First-principles data

HfIrIn (P-62m)
functional: GGA-PBEsol
lowest Γ-point phonon frequency excluding acoustic modes (imaginary reported as negative): 80.85 1/cm

Ta3Nb4Rh (P4/mmm)
functional: PET-OMat-S (machine-learned potential)
lowest Γ-point phonon frequency excluding acoustic modes (imaginary reported as negative): 44.99 1/cm

NiV$_5$ (Cmmm)
functional: GGA-PBEsol
lowest Γ-point phonon frequency excluding acoustic modes (imaginary reported as negative): 146.5 1/cm

ZnIrLa (P$\bar{6}$m2)
functional: GGA-PBEsol
lowest Γ-point phonon frequency excluding acoustic modes (imaginary reported as negative): 69.41 1/cm

Cs2TeCl4I2 (I4/mmm)
functional: GGA-PBEsol
lowest Γ-point phonon frequency excluding acoustic modes (imaginary reported as negative): 10.94 1/cm

Cu$_2$SiS$_2$Se (Imm2)
functional: GGA-PBEsol
lowest Γ-point phonon frequency excluding acoustic modes (imaginary reported as negative): 66.64 1/cm

CdZn3S2Se2 (Cm)
functional: GGA-PBEsol
lowest Γ-point phonon frequency excluding acoustic modes (imaginary reported as negative): 50.87 1/cm

AlAg$_2$Mn$_2$S$_6$ (C2/m)
functional: GGA-PBEsol
lowest Γ-point phonon frequency excluding acoustic modes (imaginary reported as negative): 36.34 1/cm

Ag$_2$Pd$_5$ (C2/c)
functional: GGA-PBEsol
lowest Γ-point phonon frequency excluding acoustic modes (imaginary reported as negative): 75.09 1/cm

TaTlF$_6$ (Fm$\bar{3}$m)
functional: SevenNet-l3i5 (machine-learned potential)
lowest Γ-point phonon frequency excluding acoustic modes (imaginary reported as negative): -31.17 1/cm

CaGa2Al (Pnma)
functional: SevenNet-0 (machine-learned potential)
lowest Γ-point phonon frequency excluding acoustic modes (imaginary reported as negative): 40.45 1/cm

AuCaAs (P6$_3$mc)
functional: r²SCAN
remark: doubtful
lowest Γ-point phonon frequency excluding acoustic modes (imaginary reported as negative): 26.35 1/cm